DFT results

- clean amorphous InGaZnO4 surface, etch step (*Br)(*OH)GaBr2 → the surface without it + GaBr3(g) (GaBr3 leaving; once the site has reacted with 3 HBr), Ga site with initial bond lengths Ga-O 1.93 Å and Ga-Br 2.28, 2.28, 2.39 Å, breaking the 1.93 Å bond, 1.16 nm² cell: r2SCAN+rVV10 (remark: it's only for a move to another site; one patch of a glass that a learned potential made; the saddle may be that of another motion) ZPE correction to the activation barrier -0.04 eV
- rhombohedral InGaZnO4 (R3m) with Re substituting for 11.1% of the Zn (1.4×10²¹ dopants per cm³), crystal with Ga and Zn on separate layers, periodic array of neutral dopants, at the pristine r2SCAN lattice, dopant site point group 1, spin-orbit coupling not included: TASK on r2SCAN geometries (remark: not checked against measurements; another form is close in energy, and other methods may prefer it) ΔEV on doping (host-core aligned) -0.142 eV, Bloch character retained by the valence band edge 68 %, atom-projected weight of Re at the valence band edge EV 1.1 %, exchange splitting of the valence band maximum (minority minus majority spin) 0.058 eV, ΔEC on doping (host-core aligned) -0.007 eV, spectral weight retained by the conduction band edge 81 %
- the gas-phase dissociative ionization e⁻ + In(NH2)(NHtBu)2 → In(NHtBu)2 + NH2⁺ + 2 e⁻: PBE0-D3(BJ)//ωB97X-D3(BJ) (remark: not checked against measurements) Eth (thermochemical, 0 K) 13.97 eV
- amorphous InZnO_x (In/Zn = 2/1), O atom (bonded to 2 In and 1 Zn; to 2 In and 2 Zn without the defect; 3.06 Å from the defect) at an O vacancy holding one H (charge +1; as H on metal; the missing O was bonded to 3 In and 1 Zn; nearest metals In at 1.9 Å, In at 2.3 Å, In at 2.3 Å, Zn at 2.7 Å and In at 3.3 Å): HSE06 on r2SCAN geometries (remark: such values missed their lab check; a learned potential made the glass) electric quadrupole coupling constant C_Q of the O-17 nucleus 5.61 MHz
- reaction Ir(hfac)(CO)2(g) + 1/2 N2H4(g) → Ir(s) + 2 CF3CHO(g) + HCN(g) + 2 CO(g), hfac: hexafluoroacetylacetonate: ωB97M(2) with measured sublimation enthalpies (remark: the same calculation in ωB97M-V missed its lab check) ΔH_298K for the reaction 2.68 eV
- V2AlC [P63/mmc], interstitial Cr: optB86b-vdW on r2SCAN geometries (remark: not checked against measurements) solution energy of Cr relative to bulk Cr 3.85 eV
- an adlayer of atomic Ni on Ni/Si-terminated NiSi(010) (axes b < a < c), 1.16 nm² cell: rev-vdW-DF2 (remark: not checked against measurements; the surface itself rearranges) adsorbate formation energy averaged over the layer, 3.5 nm⁻², taking Ni(s) as the zero of energy for Ni -0.46 eV, adsorbate formation energy averaged over the layer, 6.9 nm⁻², taking Ni(s) as the zero of energy for Ni -0.34 eV
- amorphous Ga2O3, reaction Ga-O + NH3 → Ga-NH2 + H-O of one molecule with one Ga-O bond, at one 1.79 Å bond picked for a low transition state and for a low product, with the attacked Ga bonded to 4 O, and the leaving O to 2 Ga at an angle of 103° to the bond: r2SCAN+rVV10 (remark: this method missed its lab check on reaction energies; a learned potential made the glass; other bonds change too; the search is unsure in glasses with a metal; the attacked bond doesn't fully break; includes a lasting rearrangement of the glass) E(product) − E(empty glass) − E(free molecule) -1.18 eV
- interstitial O near the interface of orthorhombic HfO2(100) on amorphous SiO2, 0.5 Å into the amorphous SiO2 from interface 1, bonded to 1 Hf + 1 O at charge +1, bonded to 1 Hf + 1 Si at charge -2: TASK (remark: one site in one model; the same calculation in HSE06 missed its lab check) thermodynamic transition level (+1/-2) with respect to the valence band maximum of orthorhombic HfO2 1.24 eV
- reaction Al(Cp)* → Al* + (Cp)* on Al-terminated D023-ZrAl3(110): RPBE//rev-vdW-DF2 (remark: this method puts whole depositions too far uphill) energy of reaction with all species adsorbed separately 0.08 eV
- MFM capacitor at V = 0 (film: Pca21 Hf0.5Zr0.5O2 (001), both electrodes: TaN (111) with Ta termination), 10 cation planes thick, ordered alloy, rock-salt TaN strained to fit the film, abrupt single-domain model, polarization counted from cubic fluorite, at the interface that the polarization points toward: r2SCAN+rVV10 (remark: not checked against measurements; an electrode reconstructed) area-normalised count of contacts from film oxygen to electrode tantalum 10.1 per nm², shortest contact distance between film O and electrode Ta atoms 2.00 Å, ⟨d⟩ of O(film)–Ta(electrode) contacts 2.13 Å, area-normalised count of contacts from film zirconium to electrode tantalum 15.1 per nm², shortest contact distance between film Zr and electrode Ta atoms 2.90 Å, ⟨d⟩ of Zr(film)–Ta(electrode) contacts 3.31 Å
- Ga–N bond cleavage in GaCl2(H2O)-NHGa(OH)2(H2O) (a cluster model of GaN) by H3PO4 in aqueous solution, microsolvated by 3 extra waters, 1 mol/L etchant, metal binds the entering ligand first: ωB97M-V/SMD//B3LYP-D4 (remark: this method missed its lab check; includes the metal's uptake of water; the metal may hold too few waters; forms with a further bridge, which can be much lower, were left out) electronic energy of the pre-reaction complex with respect to the separated reactants -79.5 kJ/mol, electronic energy of the Ga–O bond-forming first transition state with respect to the separated reactants -82.0 kJ/mol, electronic energy of the intermediate (bond intact, new non-water ligand on the metal) relative to separated reactants -102.1 kJ/mol, electronic energy of the second saddle point (Ga-N breaking) relative to the separated-reactant asymptote -37.9 kJ/mol, electronic energy change from the isolated reactants to the product complex -136.3 kJ/mol
- amorphous InGaO_x (In/Ga = 2/1), O atom (bonded to 3 In and 1 Ga; 2.85 Å from the defect) at an O vacancy holding one H (charge +1; as H on metal; the missing O was bonded to 1 In and 2 Ga; nearest metals Ga at 1.8 Å, Ga at 2.0 Å, In at 2.6 Å, In at 3.3 Å and In at 3.3 Å): HSE06 on r2SCAN geometries (remark: such values missed their lab check; a learned potential made the glass) electric quadrupole coupling constant C_Q of the O-17 nucleus 2.25 MHz
- reaction Ti(N(CH3)2)4* → Ti(CH3NCH2)(N(CH3)2)3* + H* on Si-terminated C54-TiSi2(111) precovered with 5.5 I per nm², in-plane cell area 1.82 nm²: harmonic transition-state theory on optB88-vdW//rev-vdW-DF2 (remark: the same calculation in rev-vdW-DF2 missed its lab check on clean surfaces' barriers; the barrier may be too high, as the path starts above the reactants' lowest state; any barrier to entering the layer is left out; may be too fast, as any rise to the separated fragments isn't counted) log10(sr) at 300 °C, with sr the reactive sticking coefficient without blocking by the layer -4.2
- zinc-blende GaAs [F-43m], Au on Ga's site, neutral, 2 unpaired electrons, 1e20 defects/cm³: r2SCAN + T-matrix and Boltzmann transport (remark: this method missed its lab check; leaves out scattering by the defect's spin or reorientation; rough, as its electronic state depends on the k-points; sensitive to a small gap between the defect's levels) mean phonon-defect scattering rate τ⁻¹ at a frequency of 0.5 THz 0.48 ns⁻¹, mean phonon-defect scattering rate τ⁻¹ at a frequency of 1 THz 37 ns⁻¹, mean phonon-defect scattering rate τ⁻¹ at a frequency of 1.5 THz 170 ns⁻¹, mean phonon-defect scattering rate τ⁻¹ at a frequency of 2 THz 80 ns⁻¹, mean phonon-defect scattering rate τ⁻¹ at a frequency of 3 THz 60 ns⁻¹, mean phonon-defect scattering rate τ⁻¹ at a frequency of 4 THz 56 ns⁻¹
- O vacancy near the interface between amorphous Al2O3 and bixbyite In2O3(001), Al2O3 on top, 0.1 Å from interface 1 on the amorphous Al2O3 side: r²SCAN (remark: one site in one model; a metastable level in HSE06; includes a wider rearrangement of the stack; the same calculation in HSE06 missed its lab check) thermodynamic charge transition level ε(+1/0) above the valence-band maximum of bixbyite In2O3 1.47 eV